Calculated properties

PBE predicts that HfZrN2 (R3m) has a mean atomic volume of 15.1 A^3/atom. PBEsol gives CoAg3 (Pmm2) (uniaxial strain ∥ [100]: -1.5%) a magnetic moment of 0.42 Bohr magnetons per atom. PBEsol predicts that Mn3Co2Ni7 (P2/m) ((001) plane strained biaxially by +1.6%, remaining dimensions unchanged) has a magnetic moment of 1.19 Bohr magnetons per atom. As measured, CoFe2O4 (Fd-3m) has a saturation moment per atom of 0.529 μB (spinel, 0 K). LAK predicts that CoFe2O4 (Fd-3m) (remark: doubtful: the cell isn't fully relaxed) has a magnetic moment of 1.86 Bohr magnetons per atom. r2SCAN gives Ge2ZrTiO6 (P4/mmm) (remark: doubtful: it includes the strain energy of another functional's geometry) an E_f of -2.14 eV/atom. In experiments on NiF2 (P42/mnm), the transverse speed of sound is 3.088 km/s (rutile, 300 K, isotropic Hill average from single-crystal elastic constants, ultrasonic pulse) and the Debye temperature is 461.9 K (rutile, 300 K, from elastic constants, from Hill average sound velocities at room temperature, ultrasonic pulse). r2SCAN gives rutile NiF2 (P42/mnm) an aggregate shear-wave velocity VS of 2.959 km s⁻¹ and an elastic Debye temperature θD of 445.3 K. PET-MAD-S 1.6 (machine-learned potential) gives a sheet of TaS2 (-0.75% biaxial strain in its plane) a lowest optical phonon frequency at Γ (imaginary shown as negative) of 199.3 cm-1. PET-MAD-S 1.6 (machine-learned potential) gives In2AlNAs2 (P3m1) a compression modulus of 75 GPa. PBE gives Ag2Na2Cl3Br (Pmm2) (+2.4% biaxial strain in the (001) plane, other dimensions held) a calculated band gap Eg of 2.16 eV. PBEsol gives In2GaAlSe6 (R3) a crystallographic density Dx of 5.756 g cm⁻³, an average nearest-neighbor distance ⟨dNN⟩ of 2.584 Å, an a-axis length of 6.684 Å and a lattice constant c of 17.90 Å. r2SCAN gives MgCd3ZnTe5 (Cm) an a-axis length of 15.11 Å, a lattice parameter b of 4.554 Å, a lattice constant c of 11.17 Å, a crystallographic density Dx of 5.278 g cm⁻³, an average nearest-neighbor distance ⟨dNN⟩ of 2.750 Å and a conventional unit-cell parameter β of 119.4 deg. PET-OMat-S (machine-learned potential) gives Ga8P7As (F-43m) a mean atomic volume of 21.2 A^3/atom. rev-vdW-DF2 gives Ge2SbScTe5 (P3m1) (ε = +2% along [1-100], all other strain components zero) an average nearest-neighbor distance ⟨dNN⟩ of 2.918 Å, a shortest Ge–X distance (X in the first shell) of 2.882 Å and a largest Ge–ligand distance in the first coordination shell of 3.169 Å. PBEsol predicts that HfZrSe4 (Pc) (at the lattice parameters of HfVSe4) has an average nearest-neighbor distance ⟨dNN⟩ of 2.551 Å and a mean Zr-site bond distance (CN = 6) of 2.681 Å. SevenNet-0 (machine-learned potential) gives SnSi3 (P-4m2) (biaxially strained by +1% in the (110) plane) (remark: without LO-TO splitting) a highest Γ-point phonon frequency of 410 cm-1. PBE predicts that HfZr3O8 (Pmm2) (biaxially strained by +3% in the (010) plane) has an a-axis length of 3.726 Å, a lattice parameter b of 7.065 Å, a lattice constant c of 5.436 Å, a crystallographic density Dx of 6.732 g cm⁻³, an average nearest-neighbor distance ⟨dNN⟩ of 2.060 Å and a shortest O–X distance (X in the first shell) of 2.041 Å.